DFT results

Al3C2Hf6N in C2/m, No. 12 was studied in rev-vdW-DF2 (remark: doubtful: it includes the strain energy of another functional's geometry), where its E_f equals -0.87 eV atom⁻¹.
Within DFT-HSE06, Au2CdGeS2Se2 in P1, No. 1 is found to have an E_f of -0.34 eV atom⁻¹.
Within rMS-RPBEl, B4Co4Fe2NiPt in Amm2, No. 38 (remark: doubtful: it includes the strain energy of another functional's geometry) is found to have an E_f of -0.23 eV atom⁻¹.
Within DFT-HSE06, Mg3ScY2 in P4/mmm, No. 123 is found to have an E_f of -0.11 eV atom⁻¹.